Calculated properties

- PbCu7W8O32 (space group C2): HSE06 (remark: the magnetic order is undecided) largest local moment 0.78 Bohr magnetons, μ_0M_s 0.02 T, ferromagnetic stabilization energy relative to the lowest competing magnetic order -3 meV per magnetic atom